Calculated properties

1. monoclinic Pb3Sn (#12): DFT-PBEsol ⟨d⟩ from the Pb site to its 12 NNs 3.470 Å
2. monoclinic V3Mn3Pb2 (#6): DFT-PBEsol ⟨d⟩ from the Pb site to its 12 NNs 2.850 Å